{"compound": "monoclinic Ga2SnTe4", "space_group": "C2/m", "method": "LDA", "D(E) averaged from about 0.2 eV below to about 0.2 eV above EF [states/eV per atom]": 0.314}
{"compound": "CaZnW2O8", "space_group": "I-4", "method": "r2SCAN", "calculated electronic band gap [eV]": 3.2}